Simulation summary

With r2SCAN, we obtain for AuGaGe (space group F-43m, #216) an interband ε2 (0.5 eV) of 34, an interband ε2 (0.75 eV) of 37, an interband ε2 (1 eV) of 39, an interband ε2 (1.25 eV) of 25, an interband ε2 (1.5 eV) of 21 and an interband ε2 (2 eV) of 35.